DFT results

r²SCAN predicts that orthorhombic AlZn2PdSr in Imm2 has a ħω_p of 5.36 eV, a root-mean-square Fermi velocity of 6.71 ×10⁵ m/s, a ρλ of 12.8 ×10⁻¹⁶ Ω m², a lowest plasma frequency ωp of 3.93 eV, a Drude plasma energy (maximum over directions) of 6.39 eV and a ρ × λ (best axis) of 9.14 ×10⁻¹⁶ Ω m².

r²SCAN predicts that trigonal ordered ZrPd2Ga0.5Al0.5 in P-3m1 has a ħω_p of 4.55 eV, a root-mean-square Fermi velocity of 4.43 ×10⁵ m/s, a ρλ of 11.7 ×10⁻¹⁶ Ω m², a lowest plasma frequency ωp of 3.52 eV, a Drude plasma energy (maximum over directions) of 4.99 eV and a ρ × λ (best axis) of 10.2 ×10⁻¹⁶ Ω m².